| crystal | symmetry | functional | spin polarization P close to the Fermi level [%] | max. atomic spin moment m_s [μB] |
|---|---|---|---|---|
| tetragonal Ba3Co2O6 | I4/mmm, tetragonal | r²SCAN | -75.63 | 2.569 |